Calculated properties

With HSE06, we obtain for monoclinic In4AlAs5 (#8) an avg. 1NN shell distance (As site) of 2.591 Å. Calculations on monoclinic C4HAs5 (#14) with r²SCAN+D3(BJ) yield an avg. 1NN shell distance (As site) of 2.109 Å.